Crystal & Space group & observed & Functional & Formation energy [eV per atom] \\
\hline
B2NSb & R3m & - & r2SCAN & 0.8 \\
Fe3Se4 & C2/m & formation enthalpy = -50.7 kcal/mol (298 K) & MACE-MPA-0 (machine-learned potential) & -0.2 \\
Ag$_3$Bi$_2$SbS$_6$ & P-3m1, #164 & - & PBE & -0.2 \\
Ag5Bi3Sb4 & Pmm2 & - & PBEsol & 0.1 \\